First-principles data

3C-silicon carbide [F-43m], Zr on the C site (Zr_C) | G0W0@r2SCAN + r2SCAN relaxation energies (remark: less sure for a partly filled d or f shell; a charge may not be stable; an unsure finite-size correction; not converged with the cell's size; not checked against measurements) | transition level ε(4+/3+) measured from the VBM 0.16 eV
IGZO (InGaZnO4) [P2/m], Re on the Ga site (Re_Ga), with its cations ordered, net spin 0 μB at charge +4 and 1 μB at charge +3 | DFT (r2SCAN) (remark: one charge would lose its carrier to a band; this method missed its lab check) | transition level ε(4+/3+) measured from the VBM -0.17 eV | transition level ε(4+/3+) measured down from the CBM 1.96 eV
Al7GaN8 [Cm], Ni interstitial (Ni_i), an ordered alloy | DD-RSH-CAM (remark: a lower state may be missing; less sure for a partly filled d or f shell; a charge may not be stable; this method missed its lab check) | transition level ε(0/-) measured from the VBM 5.62 eV | transition level ε(0/-) measured down from the CBM 0.36 eV | transition level ε(-/2-) measured from the VBM 5.69 eV | transition level ε(-/2-) measured down from the CBM 0.30 eV
substitutional defect Cu_Pt in an unsupported 1T-PtSe2 sheet one monolayer thick | dielectric-dependent range-separated hybrid r2SCAN (remark: such values missed their lab check) | transition level ε(-/2-) measured from the VBM 2.69 eV | transition level ε(-/2-) measured down from the CBM -0.21 eV | ε(-1/-2) vs. vacuum -3.76 eV
H-for-Se substitution in a freestanding monolayer of GaSe | r2SCAN+rVV10 + SOC (remark: such values missed their lab check) | transition level ε(+/0) measured from the VBM 1.09 eV | transition level ε(+/0) measured down from the CBM 1.48 eV | ε(+1/0) vs. vacuum -4.97 eV | transition level ε(0/-) measured from the VBM 1.35 eV | transition level ε(0/-) measured down from the CBM 1.22 eV | ε(0/-1) vs. vacuum -4.71 eV
diamond-cubic Ge [Fd-3m], Te on Ge's site | r2SCAN with HSE06 band edges (remark: an unsure finite-size correction; spin-orbit coupling matters here, and is left out; this method missed its lab check) | transition level ε(2+/+) measured from the VBM 0.43 eV | transition level ε(2+/+) measured down from the CBM 0.33 eV | transition level ε(+/0) measured from the VBM 0.76 eV | transition level ε(+/0) measured down from the CBM 0.00 eV; vs measured: Ge (Fd-3m): defect level below the conduction band = 0.3 eV (for Te, donor, second of two levels), defect level below the conduction band = 0.3 eV (for Te, double donor, second ionization), defect level below the conduction band = 0.1 eV (for Te, donor), defect level below the conduction band = 300 meV (for Te, substitutional donor)
β-Si3N4 [P63/m], interstitial N, net spin 1 μB at charge -2 and 0 μB at charge -3, in a metastable form at charge -3 | hybrid DFT (HSE06) (remark: one charge is never the lowest (negative U)) | transition level ε(2-/3-) measured from the VBM 3.99 eV | transition level ε(2-/3-) measured down from the CBM 1.78 eV
In adsorbed on free-standing single-layer 2H-MoSe2 | r2SCAN+rVV10 + SOC (remark: such values missed their lab check) | transition level ε(+/0) measured from the VBM 1.07 eV | transition level ε(+/0) measured down from the CBM 0.40 eV | ε(+1/0) vs. vacuum -4.41 eV | transition level ε(0/-) measured from the VBM 1.94 eV | transition level ε(0/-) measured down from the CBM -0.47 eV | ε(0/-1) vs. vacuum -3.54 eV